First-principles data

PBE gives a B substitutional on Si in cristobalite SiO2 in P41212, tetragonal (25% B doping) a cell spin magnetic moment of 1 μ_B and a highest spin magnetic moment among all atomic sites of 0.143 μ_B.

rev-vdW-DF2 predicts that a sheet of FeCl2 in R-3m (2 layers) has a mean distance to the closest neighbouring atom of 2.449 Å, a distance between the outermost atomic planes of 8.726 Å and a mean interlayer distance of 5.902 Å.

PBEsol gives tetragonal Sn2Pd2TiZr in P-4m2, tetragonal a V/N of 20 Å³ per atom.

PBE gives monoclinic Ga5AlPAs2Sb3 in Pm, monoclinic a calculated density of 4.858 g/cm³, a mean distance to the closest neighbouring atom of 2.511 Å, a lattice parameter a of 5.921 Å, a cell parameter along the b axis of 4.206 Å, a c of 12.65 Å and a β (conventional cell) of 90.00 deg.

r2SCAN predicts that the (11-20) face of rhombohedral ordered AlP0.5As0.5 in R3m, rhombohedral (17.7 Å thick film) has an E_vac − E_VBM of 5.7 eV.

TPSS gives trigonal Mg3Si2GeP6 in P31m, trigonal (remark: doubtful: the average over energy may be far from the value at the Fermi level itself, and can even change the other way) a density of states N(E) averaged over approximately EF ± 0.4 eV of 0.194 states/eV per atom.

LDA gives a slab model of the (100) surface of VO2 (ca. 11 Å thick, outermost oxygen exchanged for sulfur) a mean distance to the closest neighbouring atom of 1.882 Å, a distance between the outermost atomic planes of 12.10 Å and a shortest interatomic distance between a substituted site and the remainder of the film of 2.233 Å.

r2SCAN gives monoclinic ZrPbSe2S in Cm, monoclinic (remark: doubtful: the average over energy may be far from the value at the Fermi level itself, and can even change the other way) a density of states N(E) averaged over approximately EF ± 0.4 eV of 0.197 states/eV per atom.

PBEsol gives a Ga substitutional on Si (site 4 of 5) in trigonal ordered Sn0.375Si0.625 in P3m1, trigonal (1 out of 20) a density of states N(E) averaged over approximately EF ± 0.4 eV of 0.188 states/eV per atom.

LDA gives a neutral vacant Hf site in FeB-type HfSi (32-atom host supercell) a density of states N(E) averaged over approximately EF ± 0.4 eV of 0.363 states/eV per atom.

PBEsol predicts that BaPb2Zn3O6 in C2 has a hole effective mass (harmonic mean over directions) of 1.526 m_0.

rev-vdW-DF2 gives the (10-10) face of hexagonal BiMn in P63/mmc, hexagonal (14.9 Å thick film) a magnetic moment of 1.8 Bohr magnetons per atom.